DFT results

Formula, Symmetry, Case, Method, Remark, Result
bunsenite (nickel(II) oxide), -, ε_biax = +0.8% in the (001) plane, DFT-PBEsol, not the ground state; doubtful, strain-induced change in total energy 0.751 meV per atom; mean in-plane stress (negative in compression) 1.974 GPa
RuK2F6, P-3m1, -, DFT (LDA), -, density of electronic states g(E) within roughly 0.2 eV on either side of the Fermi level 0.819 states/eV per atom; spin polarization P close to the Fermi level -100 %; max. atomic spin moment ms 1.496 μ_B